Crystal & Symmetry & System & Method & Remark & Result \\
\hline
NbB2 & P6/mmm & interstitial Pt & r2SCAN & not checked against measurements; the ideal crystal is unstable in this method; it pushes an atom of B off its site & dissolution energy of Pt, referenced to bulk Pt 6.58 eV \\
Cr impurity at the Σ5 (310)[001] symmetric tilt grain boundary in face-centered cubic Ir & - & solute swapped for an Ir atom 1.8 Å from the plane of the boundary, one per 0.94 nm² of boundary area & r2SCAN & this method missed its lab check & dopant or impurity segregation energy, bulk Ir substitutional site as zero (negative if trapped) 0.16 eV \\